Formula, Symmetry, Case, Theory, Remark, Result
Sc4TiTe3, Pm-3m, -, WC, -, "near-Fermi-level density of states (DOS, window half-width ≈ 0.2 eV) 1.330 states/eV per atom; near-E_F spin polarization -4.71 %"
BaCaBiBr, R-3m, -1.5% [1-100] uniaxial strain, r2SCAN, doubtful, electron effective mass 0.68 m_0